trivalent silicon defect bonded to three carbon atoms near the interface of SiO2 on the polar faces of 4H-SiC, 0.8 Å into the 4H-SiC from interface 1, the Si face, (0001), of 4H-SiC against SiO2, total charge 0, reaction: Si• + NH3 → Si-NH2 + H
functional: r2SCAN + harmonic transition-state theory
remark: one path at one site in one model; an end point may not be fully relaxed; more than one step, with one saddle converged; only H's modes are counted; no tunnelling; not checked against measurements
k_r,H/k_r,D at 125 °C: 1.1
k_r,H/k_r,D at 400 °C: 1.3

missing O atom near the interface of amorphous SiO2 with amorphous InGaZnO4, atomistic model 2, 1.2 Å into the amorphous InGaZnO4 from interface 1, total charge +2, reaction: H in the O vacancy + H on a nearby anion → the vacancy + H2
functional: r2SCAN + harmonic transition-state theory
remark: one path at one site in one model; only H's modes are counted; no tunnelling; not checked against measurements
k_r,H/k_r,D at 125 °C: 2.1
k_r,H/k_r,D at 400 °C: 1.9

Si dangling bond back-bonded to two N and one O near the Si4O5N2/Si(001) interface, 1.9 Å into the amorphous Si4O5N2 from interface 1, total charge 0, reaction: Si-H + NH3 → Si-NH2 + H2
functional: r2SCAN + harmonic transition-state theory
remark: one path at one site in one model; a route with other bond changes is lower; an end point may not be fully relaxed; more than one step, with one saddle converged; only H's modes are counted; no tunnelling; not checked against measurements
k_r,H/k_r,D at 125 °C: 1.5
k_r,H/k_r,D at 400 °C: 1.8

O vacancy near the interface in Hf0.5Zr0.5O2/SiO2/Si(001), 4.6 Å into the amorphous Hf0.5Zr0.5O2 from interface 2, the first interface of SiO2 with Hf0.5Zr0.5O2, total charge +1, reaction: H in the O vacancy → the vacancy + H on a nearby anion
functional: r2SCAN + harmonic transition-state theory
remark: one path at one site in one model; an end point may not be fully relaxed; the end differs between HSE06 and r2SCAN; only H's modes are counted; no tunnelling; not checked against measurements
k_r,H/k_r,D at 125 °C: 4.4
k_r,H/k_r,D at 400 °C: 2.6

As dangling bond (backed by two Ga and one As) near the interface of Al2O3 on As-terminated GaAs(001), 1.6 Å into the GaAs from interface 2, the lower As-terminated (001) face of GaAs against Al2O3, total charge 0, reaction: As• + H2 → As-H + H
functional: r2SCAN + harmonic transition-state theory
remark: one path at one site in one model; the bonds that change differ from those named; the released atom ends up bonded, not free; only H's modes are counted, with one too many at the saddle; no tunnelling; not checked against measurements
k_r,H/k_r,D at 125 °C: 2.4
k_r,H/k_r,D at 400 °C: 1.5

regular O site near the a-Al2O3/bixbyite In2O3(001) interface, 3.1 Å into the amorphous Al2O3 from interface 2, total charge +1, reaction: O-H → H on another O, sought towards the channel's middle
functional: r2SCAN + harmonic transition-state theory
remark: one path at one site in one model; may include a change elsewhere in the stack; an end point may not be fully relaxed; the products have a lower arrangement; only H's modes are counted; no tunnelling; not checked against measurements
k_r,H/k_r,D at 125 °C: 3.5
k_r,H/k_r,D at 400 °C: 2.3

Si dangling bond back-bonded to two N and one O near the Si2N2O/Si(001) interface, 3.4 Å into the amorphous Si2N2O from interface 2, total charge 0, reaction: Si-F + H2O → Si-OH + HF
functional: r2SCAN + harmonic transition-state theory
remark: one path at one site in one model; the end differs between HSE06 and r2SCAN; only H's modes are counted, with one too many at the saddle; no tunnelling; not checked against measurements
k_r,H/k_r,D at 125 °C: 1.6
k_r,H/k_r,D at 400 °C: 1.3